{"formula": "single Pb atom on free-standing graphene with a six-atom vacancy (one ring removed) whose 6 edge atoms are each terminated by one H", "case": "where it lands", "xc": "r2SCAN+rVV10", "Bader charge of Pb [e]": 0.61, "Pb magnetic moment (Hirshfeld) [μB]": 0.00, "N↑ − N↓ [μB]": 0, "d_min(Pb–C) [angstrom]": 2.53}
{"formula": "single Pb atom on free-standing monolayer 1H-WS2 with a V_WS6 vacancy complex (one W and its six S neighbours missing)", "case": "where it lands", "xc": "r2SCAN+rVV10", "Bader charge of Pb [e]": -0.20, "Pb magnetic moment (Hirshfeld) [μB]": 0.01, "N↑ − N↓ [μB]": 2, "d_min(Pb–W) [angstrom]": 3.03}
{"formula": "one lead atom on an unsupported 1H-phase TaS2 monolayer with one sulfur vacancy on the upper side", "case": "where it lands from above", "xc": "rev-vdW-DF2", "Bader charge of Pb [e]": 0.56, "Pb magnetic moment (Hirshfeld) [μB]": 0.00, "N↑ − N↓ [μB]": 0, "d_min(Pb–Ta) [angstrom]": 3.25}